formula; space group; system; functional; remark; activation energy for diffusion with a frozen-in vacancy concentration [eV]
Al3Sc; Pm-3m; Zn migration by the vacancy mechanism, on Al's site, paired with a vacancy of Al; RPBE on r²SCAN geometries; the same calculation in r2SCAN missed its lab check; 0.96